First-principles data

We ran r2SCAN+rVV10 and r2SCAN on Au$_2$SrS$_2$ (I4$_1$/amd) and found that its frequency of the most intense IR-active phonon is 345 cm⁻¹, its infrared intensity I$_{IR}$ of the strongest IR-active phonon is 268 km/mol, its combined IR intensity of all vibrational modes is 817 km/mol and its max. polar LO freq. is 372 cm⁻¹. When Nb$_2$BiCsO$_7$ (Pmc2$_1$) is calculated with r2SCAN, the frequency of the most intense IR-active phonon is 238 cm⁻¹, the infrared intensity I$_{IR}$ of the strongest IR-active phonon is 2023 km/mol, the combined IR intensity of all vibrational modes is 14215 km/mol and the max. polar LO freq. is 945 cm⁻¹. We ran r2SCAN on Be$_2$La$_2$O$_5$ (C2/c) and found that its frequency of the most intense IR-active phonon is 607 cm⁻¹, its infrared intensity I$_{IR}$ of the strongest IR-active phonon is 1073 km/mol, its combined IR intensity of all vibrational modes is 8345 km/mol and its max. polar LO freq. is 909 cm⁻¹. We ran r2SCAN+rVV10 and r2SCAN on Sr$_6$As$_3$P (P2$_1$/c) and found that its frequency of the most intense IR-active phonon is 213 cm⁻¹, its infrared intensity I$_{IR}$ of the strongest IR-active phonon is 323 km/mol, its combined IR intensity of all vibrational modes is 2905 km/mol and its max. polar LO freq. is 282 cm⁻¹. When RuMnSr$_4$O$_8$ (Cmmm) is calculated with r2SCAN+U and HSE06, the frequency of the most intense IR-active phonon is 622 cm⁻¹, the infrared intensity I$_{IR}$ of the strongest IR-active phonon is 2127 km/mol, the combined IR intensity of all vibrational modes is 15084 km/mol and the max. polar LO freq. is 752 cm⁻¹. We ran PBEsol+U on 9R-BaRuO3 (R-3m) and found that its frequency of the most intense IR-active phonon is 537 cm⁻¹, its infrared intensity I$_{IR}$ of the strongest IR-active phonon is 2900 km/mol, its combined IR intensity of all vibrational modes is 11749 km/mol and its max. polar LO freq. is 726 cm⁻¹. When BiLaO$_4$ (C2/c) is calculated with r2SCAN, the frequency of the most intense IR-active phonon is 459 cm⁻¹, the infrared intensity I$_{IR}$ of the strongest IR-active phonon is 799 km/mol, the combined IR intensity of all vibrational modes is 4722 km/mol and the max. polar LO freq. is 635 cm⁻¹. When LiSbO$_3$ (Pnna) is calculated with r2SCAN, the frequency of the most intense IR-active phonon is 588 cm⁻¹, the infrared intensity I$_{IR}$ of the strongest IR-active phonon is 501 km/mol, the combined IR intensity of all vibrational modes is 3328 km/mol and the max. polar LO freq. is 792 cm⁻¹. We ran r2SCAN+rVV10 and r2SCAN on BaSe2F10 (C2/c) and found that its frequency of the most intense IR-active phonon is 334 cm⁻¹, its infrared intensity I$_{IR}$ of the strongest IR-active phonon is 898 km/mol, its combined IR intensity of all vibrational modes is 4237 km/mol and its max. polar LO freq. is 662 cm⁻¹. We ran r2SCAN+U on Pt$_2$NiZnO$_6$ (Cmmm) and found that its frequency of the most intense IR-active phonon is 629 cm⁻¹, its infrared intensity I$_{IR}$ of the strongest IR-active phonon is 1166 km/mol, its combined IR intensity of all vibrational modes is 3755 km/mol and its max. polar LO freq. is 755 cm⁻¹. We ran r2SCAN and HSE06 on CuY$_2$O$_4$ (Cmce) and found that its frequency of the most intense IR-active phonon is 341 cm⁻¹, its infrared intensity I$_{IR}$ of the strongest IR-active phonon is 1063 km/mol, its combined IR intensity of all vibrational modes is 5275 km/mol and its max. polar LO freq. is 651 cm⁻¹. We ran r2SCAN on Ba$_3$Ge$_6$O$_{12}$N$_2$ (P-3) and found that its frequency of the most intense IR-active phonon is 745 cm⁻¹, its infrared intensity I$_{IR}$ of the strongest IR-active phonon is 5617 km/mol, its combined IR intensity of all vibrational modes is 13676 km/mol and its max. polar LO freq. is 882 cm⁻¹. We ran r2SCAN on RbSbSO$_4$F$_2$ (Pna2$_1$) and found that its frequency of the most intense IR-active phonon is 920 cm⁻¹, its infrared intensity I$_{IR}$ of the strongest IR-active phonon is 1321 km/mol, its combined IR intensity of all vibrational modes is 5413 km/mol and its max. polar LO freq. is 1252 cm⁻¹. When AgNH$_3$Br (P2$_1$/m) is calculated with r2SCAN+rVV10 and r2SCAN, the frequency of the most intense IR-active phonon is 3488 cm⁻¹, the infrared intensity I$_{IR}$ of the strongest IR-active phonon is 605 km/mol, the combined IR intensity of all vibrational modes is 1840 km/mol and the max. polar LO freq. is 3503 cm⁻¹. We ran r2SCAN on MgCa$_2$TeO$_6$ (P2$_1$/c) and found that its frequency of the most intense IR-active phonon is 421 cm⁻¹, its infrared intensity I$_{IR}$ of the strongest IR-active phonon is 788 km/mol, its combined IR intensity of all vibrational modes is 6540 km/mol and its max. polar LO freq. is 763 cm⁻¹. When pyrite-type CdSe2 (Pa-3) is calculated with r2SCAN+rVV10 and r2SCAN, the frequency of the most intense IR-active phonon is 117 cm⁻¹, the infrared intensity I$_{IR}$ of the strongest IR-active phonon is 199 km/mol, the combined IR intensity of all vibrational modes is 396 km/mol and the max. polar LO freq. is 169 cm⁻¹. We ran r2SCAN and HSE06 on IrZnBaO$_5$ (C2/c) and found that its frequency of the most intense IR-active phonon is 579 cm⁻¹, its infrared intensity I$_{IR}$ of the strongest IR-active phonon is 2356 km/mol, its combined IR intensity of all vibrational modes is 12175 km/mol and its max. polar LO freq. is 807 cm⁻¹. We ran r2SCAN+rVV10 and r2SCAN on 4H-SnS$_2$ (P6$_3$mc) and found that its frequency of the most intense IR-active phonon is 209 cm⁻¹, its infrared intensity I$_{IR}$ of the strongest IR-active phonon is 976 km/mol, its combined IR intensity of all vibrational modes is 1183 km/mol and its max. polar LO freq. is 359 cm⁻¹. When OsOCl2 (Immm) is calculated with r2SCAN+rVV10 and HSE06, the frequency of the most intense IR-active phonon is 815 cm⁻¹, the infrared intensity I$_{IR}$ of the strongest IR-active phonon is 10170 km/mol, the combined IR intensity of all vibrational modes is 10516 km/mol and the max. polar LO freq. is 950 cm⁻¹. When MnCl2·2H2O (C2/m) is calculated with r2SCAN+U+rVV10 and HSE06, the frequency of the most intense IR-active phonon is 3600 cm⁻¹, the infrared intensity I$_{IR}$ of the strongest IR-active phonon is 2962 km/mol, the combined IR intensity of all vibrational modes is 6528 km/mol and the max. polar LO freq. is 3663 cm⁻¹. We ran r2SCAN on ZnCa$_5$O$_6$ (C2/m) and found that its frequency of the most intense IR-active phonon is 266 cm⁻¹, its infrared intensity I$_{IR}$ of the strongest IR-active phonon is 1590 km/mol, its combined IR intensity of all vibrational modes is 8370 km/mol and its max. polar LO freq. is 575 cm⁻¹. When AuLaSrSe$_3$ (Cmcm) is calculated with r2SCAN+rVV10 and r2SCAN, the frequency of the most intense IR-active phonon is 128 cm⁻¹, the infrared intensity I$_{IR}$ of the strongest IR-active phonon is 333 km/mol, the combined IR intensity of all vibrational modes is 1295 km/mol and the max. polar LO freq. is 197 cm⁻¹. When CaH$_2$P$_2$O$_7$ (C2/c) is calculated with r2SCAN, the frequency of the most intense IR-active phonon is 2771 cm⁻¹, the infrared intensity I$_{IR}$ of the strongest IR-active phonon is 5919 km/mol, the combined IR intensity of all vibrational modes is 13173 km/mol and the max. polar LO freq. is 2923 cm⁻¹. We ran r2SCAN on PbFCl-type YSF and found that its frequency of the most intense IR-active phonon is 226 cm⁻¹, its infrared intensity I$_{IR}$ of the strongest IR-active phonon is 697 km/mol, its combined IR intensity of all vibrational modes is 1436 km/mol and its max. polar LO freq. is 436 cm⁻¹.